| compound | system | theory | remark | result |
|---|---|---|---|---|
| Ti-substituted Pca2₁ HfO$_2$, 6.25% of cation sites | (001) film at -1% biaxial strain, one quasi-random Hf30Ti2O64 cell | HSE06 on r²SCAN+rVV10 geometries | not checked against measurements | calculated energy band gap (counting any defect levels) 4.71 eV |
| hexagonal GaN (layered, sheets fixed flat) with an average Sc cation-site occupancy of 25% and the dopants in successively filled adjacent layers perpendicular to c | stress-free, Ga36Sc12N48 cell | r²SCAN+rVV10 | the same calculation in HSE06 missed its lab check | calculated energy band gap (counting any defect levels) 1.59 eV |
| wurtzite Al0.83Sc0.17N with Lu on 8.33% of the cation sites | stress-free, one quasi-random Al36Sc8Lu4N48 cell | r²SCAN+rVV10 | the same calculation in HSE06 missed its lab check | calculated energy band gap (counting any defect levels) 4.02 eV |
| Li/P co-substituted wurtzite AlN with cation-site fractions of 4.17% Li and 4.17% P | stress-free, one quasi-random Al44Li2P2N48 cell | r²SCAN | the same calculation in HSE06 missed its lab check | calculated energy band gap (counting any defect levels) 3.78 eV |
| Pca21-phase HfO$_2$ in which Ce fills adjacent cation planes normal to b in turn, on 12.5% of the cation sites | stress-free, Hf28Ce4O64 cell, uniform polarization reversal with oxygen crossing the cation planes, through Pbcm | HSE06 on r²SCAN+rVV10 geometries | - | calculated energy band gap (at the transition state) 3.67 eV |
| Ca/Zr co-substituted wurtzite GaN with cation-site fractions of 25% Ca and 25% Zr | stress-free, one quasi-random Ga24Ca12Zr12N48 cell, lowest unconstrained path found for polarization reversal in 48 formula units | HSE06 on r²SCAN+rVV10 geometries | - | calculated energy band gap (at the transition state) 2.38 eV |
| wurtzite Al0.75Sc0.25N with Zr on 6.25% of the cation sites and compensating vacancies on 2.08% of the cation sites | (0001) film at -2% biaxial strain, one quasi-random Al32Sc12Zr3N48 cell | LDA | the same calculation in HSE06 missed its lab check | calculated energy band gap (counting any defect levels) 2.39 eV |
| perovskite SrTiO3 | (110) film at -1% biaxial strain, space group Imm2 | HSE06 on r²SCAN+rVV10 geometries | not checked against measurements | calculated energy band gap 3.48 eV |
| monoclinic HfO$_2$, space group P21/c, doped with strontium (3.12% of cation sites) and containing 1.56% compensating oxygen vacancies | clamped to the polar phase's (001) plane at +3% biaxial strain, in its own lowest orientation, one quasi-random Hf31SrO63 cell | PBEsol | not checked against measurements | calculated energy band gap (counting any defect levels) 3.87 eV |
| Ca/Zr co-substituted wurtzite AlN with cation-site fractions of 16.7% Ca and 16.7% Zr | stress-free, one quasi-random Al32Ca8Zr8N48 cell | HSE06 | this method missed its lab check | calculated energy band gap (counting any defect levels) 2.75 eV |
| Li/Ti co-substituted wurtzite AlN with cation-site fractions of 8.33% Li and 16.7% Ti | stress-free, one quasi-random Al36Ti8Li4N48 cell | PBEsol | the same calculation in HSE06 missed its lab check | calculated energy band gap (counting any defect levels) 1.09 eV |
| polar orthorhombic (Pca21) Hf0.5Zr0.5O2 with Fe on 18.8% of the cation sites and compensating vacancies on 4.69% of the O sites | stress-free, one quasi-random Hf13Zr13Fe6O61 cell | PBEsol | not checked against measurements | calculated energy band gap (counting any defect levels) 0.45 eV |
| nonpolar orthorhombic Pbcn polymorph of HfO$_2$ | clamped to the polar phase's (011) plane at +1% biaxial strain, in its own lowest orientation | HSE06 on r²SCAN+rVV10 geometries | not checked against measurements | calculated energy band gap 6.54 eV |
| perovskite-phase SrTiO$_3$ with La occupying 1 of the Sr sites and Al occupying 1 of the Ti sites in 4 formula units | lowest arrangement found, (111) film at 0% biaxial strain, space group P1 | r²SCAN+rVV10 | not checked against measurements; for one orientation of the dopants | calculated energy band gap 2.36 eV |
| Lu-doped polar orthorhombic Hf$_{0.5}$Zr$_{0.5}$O$_2$ (Pca2₁) with Lu on 6.25% of cation sites and charge-compensating vacancies on 1.56% of O sites | (111) film at -2% biaxial strain, one quasi-random Hf15Zr15Lu2O63 cell | HSE06 on r²SCAN+rVV10 geometries | not checked against measurements | calculated energy band gap (counting any defect levels) 4.90 eV |
| oxygen-doped wurtzite Ga$_{0.75}$Sc$_{0.25}$N (12.5% of the anion sites) with 4.17% compensating cation vacancies | stress-free, one quasi-random Ga34Sc12N42O6 cell | LDA | the same calculation in HSE06 missed its lab check | calculated energy band gap (counting any defect levels) 2.23 eV |